Computed values

Compound  Space group  Method  Result  observed
ZnCr2Te4  Fd-3m, No. 227  r2SCAN+rVV10  theoretical density 6.19 g/cm^3; signed distance to the hull of all other phases (positive above) -3 meV per atom; E_coh 3.22 eV per atom; Fermi-level density of states 0.02 per eV per atom  -
YNiIn2  Cmcm, No. 63  r²SCAN  theoretical density 7.60 g/cm^3; signed distance to the hull of all other phases (positive above) -24 meV per atom; E_coh 3.92 eV per atom; Fermi-level density of states 0.41 per eV per atom  -
La4Ge2Bi  I-42d, No. 122  r²SCAN  theoretical density 6.89 g/cm^3; signed distance to the hull of all other phases (positive above) 21 meV per atom; E_coh 4.69 eV per atom; Fermi-level density of states 0.66 per eV per atom  -
Nb6GaSn  Pm-3, No. 200  r2SCAN+rVV10  theoretical density 8.70 g/cm^3; signed distance to the hull of all other phases (positive above) 39 meV per atom; E_coh 6.12 eV per atom; Fermi-level density of states 1.18 per eV per atom  -
ordered Hg0.8Cd0.2Se  I-4m2, No. 119  HSEsol  theoretical density 7.69 g/cm^3; signed distance to the hull of all other phases (positive above) 2 meV per atom  -
Y2FeSbO7  Imma, No. 74  r2SCAN+U  theoretical density 5.79 g/cm^3; signed distance to the hull of all other phases (positive above) -2 meV per atom  Y2FeSbO7 (pyrochlore, Fd-3m): density = 5.811 g/cm³ (powder, calculated from X-ray cell)
Li3PS4  Pmn21  r2SCAN+rVV10  theoretical density 1.93 g/cm^3; signed distance to the hull of all other phases (positive above) -16 meV per atom; E_coh 3.67 eV per atom  -
beta-Cd3TeO6  -  r²SCAN  theoretical density 6.89 g/cm^3; signed distance to the hull of all other phases (positive above) -60 meV per atom; E_coh 3.56 eV per atom  -